Calculated properties

Ba4SbAs (P4/mmm, no. 123) by PET-OMat-S (machine-learned potential) => minimum optical phonon frequency ω_min at the Γ point (imaginary modes negative) 38.37 cm^-1
InNaCs2H6 (Fm-3m, no. 225) by r2SCAN+D3(BJ)-ATM => minimum optical phonon frequency ω_min at the Γ point (imaginary modes negative) 76.72 cm^-1, mean electronic dielectric constant ε∞ 3.650, polarization-averaged long-wavelength refractive index 1.911, ne − no 0.000